Within DFT-HSE06, RhAgPtNiAl$_{4}$ (Pmmm) is found to have a heat of formation of -0.77 eV/atom.

B$_{7}$Bi$_{3}$As$_{2}$Sb$_{2}$ (R3m) was studied in MS-PBEl (remark: doubtful: it includes the strain energy of another functional's geometry), where its heat of formation equals 0.51 eV/atom.

Within DFT (LDA), CaTl$_{2}$Bi$_{2}$ (I4/mmm) (remark: doubtful: it includes the strain energy of another functional's geometry) is found to have a heat of formation of -0.24 eV/atom.

Within optB86b-vdW, RbGeTe$_{2}$ (I4/mcm) (remark: doubtful: it includes the strain energy of another functional's geometry) is found to have a heat of formation of -0.50 eV/atom.